Computed values

MgGa$_{2}$GeN$_{4}$ (Pmm2), -2% (001) biaxial strain by PET-MAD-S 1.6 (machine-learned potential) → volume 11.4 Å³ per atom
Ga$_{2}$AsP (Cm), uniaxially strained by +1% along [001] by GFN1-xTB (tight binding) → energy relative to the unstrained cell 0.875 meV/atom, uniaxial stress, positive in tension 1.203 GPa
PdNi (Fd-3m) by DFT (PBE) → density of states within about 0.4 eV of the Fermi level 1.455 states/eV per atom, spin polarisation near the Fermi level -63.80 %, largest spin moment on one atom 0.815 μB
Si7C (P-43m), +1% uniaxial strain along [001] by GFN1-xTB (tight binding) → density of states within about 0.2 eV of the Fermi level 0.142 states/eV per atom, energy relative to the unstrained cell 0.604 meV/atom, uniaxial stress, positive in tension 0.998 GPa
HfSSe (P3m1), uniaxially strained by -1.5% along [0001] by LDA (VWN) → theoretical smallest direct gap 1.421 eV
AlB$_{2}$N$_{2}$P (P-6m2), under 3 GPa by PBE+D3(BJ) → change in volume -8.162 %
SrCaRe$_{2}$Bi$_{4}$ (P4mm) by DFT (PBE) → density of states within about 0.2 eV of the Fermi level 0.747 states/eV per atom
SiO2 (Cc), -1.5% uniaxial strain along [100] by HSE06@PBE → theoretical band gap 7.37 eV; vs experimental value: unstrained SiO2 (amorphous, fused silica): band gap = 9.0 eV (298 K)
Li3Ag3Sn2 (Pmm2), -2% biaxial strain in the (001) plane by DFT (PBEsol) → volume 17.0 Å³ per atom
MoCrSe$_{6}$ (Pm) by DFT (r2SCAN) (remark: doubtful) → density of states within about 0.2 eV of the Fermi level 0.183 states/eV per atom
FeCo$_{2}$Ni (Cmmm), -1% (001) biaxial strain by DFT (LDA) → density of states within about 0.2 eV of the Fermi level 0.936 states/eV per atom, mean Fermi velocity 2.946 10⁵ m/s, spin polarisation near the Fermi level -68.95 %, largest spin moment on one atom 2.684 μB
ZrSiC$_{2}$ (P3m1), -0.8% (0001) biaxial strain by r2SCAN+D3(BJ)-ATM → theoretical smallest direct gap 1.196 eV